Calculated properties

Task: estimate the r2SCAN meta-GGA result for Pd2Sn2Sr [P21/m].
Answer: DOS at the Fermi level 0.48 per eV per atom

Q: What does r2SCAN meta-GGA give for Hf15O31Sr [P1]?
A: The bulk/shear modulus ratio is 2.29, the longitudinal speed of sound is 5.72 km s⁻¹, the S-wave velocity VS is 3.01 km s⁻¹, the average acoustic velocity is 3.36 km s⁻¹, the Debye temperature TD is 437 K and the κ_min is 1.2 W m⁻¹ K⁻¹.

Q: What does r²SCAN+rVV10 give for BaCdSb2 [I4/mmm]?
A: The volume per atom is 31.8 Å3/atom.

Q: What does r2SCAN meta-GGA give for AlMg2 [Cmcm]?
A: The CIE 1976 lightness is 95, the CIELAB a* (+ red, − green) is 0.00, the color parameter b* is 0.00 and the chroma (C*ab) is 0.00.

Q: What does HSE06 hybrid DFT give for cobalt indate (CoIn2O4) [Fd-3m]?
A: The theoretical smallest direct gap is 2.44 eV.

Q: What does HSE06 hybrid DFT give for Ac3CeCs3S8 [R-3m]?
A: The theoretical smallest direct gap is 2.60 eV, the theoretical band gap with SOC is 2.42 eV and the theoretical Eg^dir (with SOC) is 2.42 eV.

Task: estimate the r2SCAN meta-GGA result for Co3Al [Pmmn].
Answer: site-projected magnetic moment of Al -0.08 μB

Q: What does r²SCAN+rVV10 give for C8H12Cl2CuN6 [P21/c]?
A: The Cu-site Vzz is -10.9 ×10²¹ V/m², the Cu quadrupolar asymmetry parameter ηQ is 0.03, the Cu NQCC (absolute value) is 57.7 MHz, the highest pure quadrupole resonance frequency of copper is 28.9 MHz, the Cl-site Vzz is 12.3 ×10²¹ V/m² and the Cl quadrupolar asymmetry parameter ηQ is 0.17.